Calculated properties

r2SCAN predicts that In$_2$Ir$_2$NiFeTi$_2$ in P$\bar{4}$m2, no. 115 has an EFG V$_{zz}$ (Ni) of 0.36 ×10²¹ V/m², an EFG asymmetry parameter η at the Ni site of 0.00, a magnitude of the Ni quadrupole coupling constant of 1.41 MHz, a highest Ni NQR frequency of 0.704 MHz, an EFG V$_{zz}$ (In) of -1.82 ×10²¹ V/m² and an EFG asymmetry parameter η at the In site of 0.93.

r2SCAN gives Zr3NiIrPdAl3 in P-6 an EFG V$_{zz}$ (Zr) of 4.54 ×10²¹ V/m², an EFG asymmetry parameter η at the Zr site of 0.21, a magnitude of the Zr quadrupole coupling constant of 19.3 MHz, a highest Zr NQR frequency of 5.74 MHz, an EFG V$_{zz}$ (Ni) of 3.58 ×10²¹ V/m² and an EFG asymmetry parameter η at the Ni site of 0.00.

r2SCAN+U gives Sr3FeRhO7 in I4mm an EFG V$_{zz}$ (Fe) of -0.81 ×10²¹ V/m², an EFG asymmetry parameter η at the Fe site of 0.00, an EFG V$_{zz}$ (Rh) of -6.95 ×10²¹ V/m² and an EFG asymmetry parameter η at the Rh site of 0.00.

r2SCAN gives GaInAg$_2$S$_4$ in I$\bar{4}$, no. 82 an EFG V$_{zz}$ (In) of -1.19 ×10²¹ V/m², an EFG asymmetry parameter η at the In site of 0.00, a magnitude of the In quadrupole coupling constant of 22.2 MHz, a highest In NQR frequency of 3.71 MHz, an EFG V$_{zz}$ (Ga) of 0.153 ×10²¹ V/m² and an EFG asymmetry parameter η at the Ga site of 0.00.

r2SCAN+rVV10 predicts that Pa$_2$Cs$_2$Se$_5$ in Cmce, no. 64 has an EFG V$_{zz}$ (Cs) of -8.89 ×10²¹ V/m², an EFG asymmetry parameter η at the Cs site of 0.49, a magnitude of the Cs quadrupole coupling constant of 0.738 MHz and a highest Cs NQR frequency of 0.154 MHz.

r2SCAN+rVV10 predicts that MoNd$_2$Te$_3$O$_{12}$ in Pnma, no. 62 has an EFG V$_{zz}$ (Mo) of -6.67 ×10²¹ V/m², an EFG asymmetry parameter η at the Mo site of 0.82, a magnitude of the Mo quadrupole coupling constant of 3.55 MHz and a highest Mo NQR frequency of 0.968 MHz.

r2SCAN gives CaB$_4$ in P4/mbm, no. 127 an EFG V$_{zz}$ (Ca) of 1.73 ×10²¹ V/m², an EFG asymmetry parameter η at the Ca site of 0.05, a magnitude of the Ca quadrupole coupling constant of 1.71 MHz and a highest Ca NQR frequency of 0.366 MHz.

r2SCAN gives Zr3MoMn8 in P1 an EFG V$_{zz}$ (Mo) of 3.15 ×10²¹ V/m², an EFG asymmetry parameter η at the Mo site of 0.31, a magnitude of the Mo quadrupole coupling constant of 1.68 MHz and a highest Mo NQR frequency of 0.494 MHz.

r2SCAN+rVV10 gives PdRu$_2$La$_6$Br$_3$ in C2/m, no. 12 an EFG V$_{zz}$ (Ru) of -7.35 ×10²¹ V/m², an EFG asymmetry parameter η at the Ru site of 0.80, a magnitude of the Ru quadrupole coupling constant of 81.8 MHz and a highest Ru NQR frequency of 22.4 MHz.

r2SCAN gives Ce$_2$PH$_2$Cl in P$\bar{3}$m1, no. 164 an EFG V$_{zz}$ (Cl) of 2.19 ×10²¹ V/m², an EFG asymmetry parameter η at the Cl site of 0.02, a magnitude of the Cl quadrupole coupling constant of 4.32 MHz and a highest Cl NQR frequency of 2.16 MHz.

r2SCAN predicts that Co$_4$Sc$_4$Ge$_7$ in I4/mmm, no. 139 has an EFG V$_{zz}$ (Co) of 1.97 ×10²¹ V/m², an EFG asymmetry parameter η at the Co site of 0.60, a magnitude of the Co quadrupole coupling constant of 20.0 MHz and a highest Co NQR frequency of 4.12 MHz.

r2SCAN predicts that GaSiF5 in Immm has an EFG V$_{zz}$ (Ga) of -0.77 ×10²¹ V/m², an EFG asymmetry parameter η at the Ga site of 0.66, a magnitude of the Ga quadrupole coupling constant of 3.19 MHz, a highest Ga NQR frequency of 1.71 MHz, an EFG V$_{zz}$ (Si) of 6.40 ×10²¹ V/m² and an EFG asymmetry parameter η at the Si site of 0.19.